| Crystal | Space group | Case | Method | Remark | Result | experiment |
|---|---|---|---|---|---|---|
| Sr6SnPbO2 | I4/mmm | - | PBE | - | a 7.326 Å; cell length c 10.38 Å; crystal density 5.266 g cm⁻³; ⟨d_NN⟩ 2.806 Å | - |
| Li6NBi | P-6m2 | in the Li6NSb lattice | LDA | - | density of electronic states g(E) within roughly 0.2 eV on either side of the Fermi level 0.053 states/eV per atom | - |
| ScTaFe3Pt3 | P-4m2 | (001) plane strained biaxially by -1% | PBE | - | strain perpendicular to the (001) plane 1.049 % | - |
| zinc-blende AlP | F-43m | (110) biaxial strain, ε_∥ = +1.6%, ε_⊥ = 0 | GW (G₀W₀@LDA) | - | calculated band gap 2.35 eV | unstrained AlP (F-43m): band gap = 2.45 eV (300 K) |
| AlB5As6 | Amm2 | - | HSE06@PBE | - | calculated band gap 0.76 eV | - |
| 4H-Ag | - | relaxed from P63/mmc | LDA (VWN) | doubtful: it includes the strain energy of another functional's geometry | energy difference ΔE with respect to the R-3m phase -1.81 meV/atom | - |
| W4SSe6Te | Cm | (100) biaxial strain, ε_∥ = -2.25%, ε_⊥ = 0 | r²SCAN+D3(BJ) | - | calculated minimum vertical band gap 1.326 eV | - |
| cubic perovskite CsCdF3 | - | (001) plane strained biaxially by -2% | GLLB-SC | - | calculated band gap 6.25 eV | - |